cubic CuHg (Pm-3m) by r²SCAN -> magnetic moment per atom 0.00 μ_B/atom
rhombohedral YAl3C3 (R3m) by r²SCAN -> magnetic moment per atom 0.00 μ_B/atom